Q: What does BEEF-vdW give for a (10-10) film of Nb2Co3Sn (about 9 Å thick (on the ordered crystal's own axes), with Rh for the outermost Co)?
A: The work function φ is 4.54 eV.

Q: What does MS0 give for the NbRhNi(100) surface [Amm2] (slab thickness = 9.6 Å)?
A: The work function φ is 4.42 eV.

Task: estimate the DFT (PBEsol) result for the LaFeCoB2(100) surface [I-4m2] (slab thickness = 5.4 Å) (remark: doubtful: this method may have relaxed the cell to another structure than the given one).
Answer: work function φ 3.79 eV

Task: estimate the DFT-LDA result for the Sc6MnAs2(10-10) surface [P-62m] (slab thickness = 6.2 Å).
Answer: work function φ 3.18 eV

Q: What does DFT-LDA give for the ScNiGe(010) surface [Pnma] (slab thickness = 8.1 Å)?
A: The work function φ is 4.01 eV.

Task: estimate the HSE06 hybrid DFT result for a slab model of the (001) surface of TiNiAl2 (with a thickness of about 12 Å, orientation given in the ordered crystal's own axes).
Answer: work function φ 3.99 eV

Task: estimate the DFT-LDA result for a (10-10) film of Ti6SnSb2 (about 12 Å thick (on the ordered crystal's own axes), with Ta for the outermost Ti).
Answer: work function φ 4.03 eV

Q: What does BEEF-vdW give for a slab model of the (100) surface of ScPd7Ge2 (with a thickness of about 8 Å, orientation given in the ordered crystal's own axes)?
A: The work function φ is 4.70 eV.

Task: estimate the r2SCAN meta-GGA result for the Ag6Al(101) surface [I4/mmm] (slab thickness = 8.7 Å).
Answer: work function φ 4.14 eV

Q: What does HISS give for the Ca2PdCuAl4(010) surface [Amm2] (slab thickness = 6.2 Å)?
A: The work function φ is 3.55 eV.

Task: estimate the DFT (PBEsol) result for the (010) surface of Sr2AuIn3 [Cm] (7.3 Å film).
Answer: work function φ 3.57 eV

Q: What does HSE06 hybrid DFT give for the (001) surface of SrNi4P2 [P42/mnm] (7.0 Å film)?
A: The work function φ is 3.45 eV.